DFT results

compound  symmetry  case  method  remark  result
Sr₂Cu₂ZrSe₅  C2/m, monoclinic  -  DFT-r2SCAN  may be too low, without LO-TO splitting  highest phonon frequency 228 cm-1
K2CuBr3  Pnma  -  r2SCAN+rVV10  -  highest phonon frequency 180 cm-1; highest longitudinal phonon frequency at gamma 180 cm-1; mean phonon frequency 101 cm-1; Debye temperature of the mean phonon frequency 194 K; widest phonon gap 0 cm-1; zero point energy 18.8 meV/atom
wurtzite gallium(III) phosphide  -  CB electrons  PBEsol on HSE06 bands  The mobility isn't shown to be converged with the carriers' mesh of wavevectors; Its two meshes differ by a factor of 1.5 or more, so the mobility and what follows from it may be far off  conductivity mass at 300 K (a) 0.27 m_e; conductivity mass at 300 K (c) 0.42 m_e
Ba₂YOsO₆  Fm3̄m, cubic  T = 300 K  DFT-r2SCAN  -  frequency below which heat is carried in 100 nm grains (50%) 114 cm-1; frequency below which heat is carried in 100 nm grains (90%) 263 cm-1
CuScZrSe₄  Imma, orthorhombic  hole carriers  r2SCAN+SOC  The undoped crystal's own electrons and holes change the coefficient by 10 μV/K or more up to 10¹⁹ per cm³ at 300 K, up to 10²⁰ at 600 K and up to 10²⁰ at 900 K, and the second set's often at heavier doping and lower temperature too. Those values, of which some even have their sign reversed, hang on the overlap, and on giving electrons and holes the same relaxation time. r2SCAN can close a real gap. HSE06 gives these bands a gap of 0.31 eV  Seebeck coefficient at 600 K (doping 1e+18 per cm³) 1 μV/K; Seebeck coefficient at 600 K (doping 1e+19 per cm³) 21 μV/K; Seebeck coefficient at 600 K (doping 1e+20 per cm³) 134 μV/K; Seebeck coefficient at 600 K (doping 1e+21 per cm³) 79 μV/K
Zr₂RuPtSb₂  I4̄2d, tetragonal  T = 300 K  DFT-r2SCAN  -  lattice thermal conductivity 11 W/(m K); isotopically pure lattice thermal conductivity 12 W/(m K); lattice thermal conductivity in 100 nm grains 6.4 W/(m K); lattice thermal diffusivity 6.1 mm²/s; isochoric heat capacity 1.85 MJ/(m³ K); heat capacity weighted anharmonic linewidth percent of frequency 0.37
Sc₃RhGaAl₂Ge₂  Amm2, orthorhombic  -  DFT-r2SCAN  -  highest phonon energy 46 meV
Ca₂NbN₃  Cmc2₁, orthorhombic  -  DFT-r2SCAN  without LO-TO splitting  highest zone-center phonon frequency 815 cm⁻¹
Sr2Cu2O5  Pbam  -  DFT-r2SCAN  -  vibrational free energy (50 K) 52 meV/atom; vibrational free energy (100 K) 50 meV/atom; vibrational free energy (200 K) 39 meV/atom; vibrational free energy (298 K) 19 meV/atom; vibrational free energy (600 K) -81 meV/atom; vibrational free energy (1000 K) -271 meV/atom
stannite-type Cu₂CoSiS₄  -  T = 300 K  DFT-r2SCAN  -  frequency below which heat is carried (50%) 44 cm-1; frequency below which heat is carried (90%) 80 cm-1
CdZn₂Se₃  Cc, monoclinic  CB electrons  r2SCAN+SOC  -  highest power factor over relaxation time (300 K) 1.4 ×10¹⁰ W/(m K² s); highest power factor over relaxation time (600 K) 3.7 ×10¹⁰ W/(m K² s); highest power factor over relaxation time (900 K) 6.6 ×10¹⁰ W/(m K² s)
SnGeO₃  C2/c, monoclinic  -  DFT-r2SCAN  -  mean on site force constant (Sn) 159 N/m; mean on site force constant (Ge) 534 N/m; mean on site force constant (O) 236 N/m
scheelite-type sodium technetate(VII)  I4₁/a, tetragonal  -  DFT-r2SCAN  -  vibrational free energy (50 K) 68 meV/atom; vibrational free energy (100 K) 65 meV/atom; vibrational free energy (200 K) 52 meV/atom; vibrational free energy (298 K) 30 meV/atom; vibrational free energy (600 K) -70 meV/atom; vibrational free energy (1000 K) -257 meV/atom
Tl₂HfSe₃  P2₁/m, monoclinic  T = 300 K  r2SCAN+rVV10  -  lattice thermal conductivity (a) 0.52 W/(m K); lattice thermal conductivity (b) 1.1 W/(m K); lattice thermal conductivity (c) 0.45 W/(m K)
BaYAuTe2Se  Cmcm  holes  r2SCAN+SOC  The undoped crystal's own electrons and holes change the coefficient by 10 μV/K or more up to 10¹⁸ per cm³ at 900 K, and the second set's often at heavier doping and lower temperature too. Those values hang on the gap, and on giving electrons and holes the same relaxation time. r2SCAN usually makes a gap too narrow. HSE06 gives these bands a gap of 1.18 eV  Seebeck coefficient at 900 K (doping 1e+18 per cm³) 500 μV/K; Seebeck coefficient at 900 K (doping 1e+19 per cm³) 359 μV/K; Seebeck coefficient at 900 K (doping 1e+20 per cm³) 187 μV/K; Seebeck coefficient at 900 K (doping 1e+21 per cm³) 77 μV/K
GaAl4Sb5  Imm2  -  r2SCAN+rVV10  -  highest mode slope 6.4 cm-1/GPa; highest mode Gruneisen parameter 1.12; least Gruneisen parameter of modes from 50 cm-1 -1.6; bulk modulus 57 GPa